DFT results

4H-SiC (P63mc) with S on 2.78% of the Si sites (1.3×10²¹ cm⁻³), periodic array of neutral dopants, site beside 4 C (hexagonal), at the undoped r2SCAN lattice, site symmetry m, no spin-orbit coupling by LAK on r²SCAN geometries (remark: not checked against measurements; another form is close in energy, and other methods may prefer it) -> theoretical lowest in-gap impurity band centre, E − E_VBM 1.28 eV, theoretical impurity band bottom of the lowest in-gap band, above the VBM 1.03 eV, theoretical E_top − E_VBM of the lowest in-gap impurity band 1.45 eV, occupation of the lowest dopant-induced band in the gap 100 %, sulfur share of the lowest impurity-derived band in the band gap 24 %, S neighbor projection of the lowest in-gap impurity band 41 %
selenium-doped In2O3 (Ia-3) with [Se_In] = 1.9×10²¹ cm⁻³ (6.25% of that sublattice), uncharged dopants in a regular array, each next to 6 oxygen atoms, r2SCAN lattice as before doping, point symmetry 1 at the dopant, SOC ignored by LAK on r²SCAN geometries (remark: not checked against measurements; another form is close in energy, and other methods may prefer it) -> theoretical lowest in-gap impurity band centre, E − E_VBM 0.08 eV, theoretical impurity band bottom of the lowest in-gap band, above the VBM 0.04 eV, theoretical E_top − E_VBM of the lowest in-gap impurity band 0.14 eV, occupation of the lowest dopant-induced band in the gap 100 %, selenium share of the lowest impurity-derived band in the band gap 0.0 %, Se neighbor projection of the lowest in-gap impurity band 34 %
MgZnO2 in space group Pmc2₁ doped to 1.3×10²¹ cm⁻³ with Sn on the Mg sublattice (6.25% of sites), atomically ordered alloy, neutral dopants on a regular lattice, r2SCAN cell of the dopant-free crystal, SOC off by DFT-r2SCAN (remark: not checked against measurements) -> theoretical lowest in-gap impurity band centre, E − E_VBM 0.08 eV, theoretical impurity band bottom of the lowest in-gap band, above the VBM 0.04 eV, theoretical E_top − E_VBM of the lowest in-gap impurity band 0.12 eV, occupation of the lowest dopant-induced band in the gap 100 %, tin share of the lowest impurity-derived band in the band gap 0.0 %, Sn neighbor projection of the lowest in-gap impurity band 19 %